DFT results

With PBE+D3(BJ), we obtain for BiSbSe<sub>2</sub>Te (#160) a ΔH<sub>f</sub> of -0.25 eV atom⁻¹.